Computed values

GeSc2SeTe3 (Imm2); PBEsol; atomic volume: 26.6 Å³/atom
LaFe2Si2 (I4/mmm); CHGNet 0.3.0 (machine-learned potential); atomic volume: 16.3 Å³/atom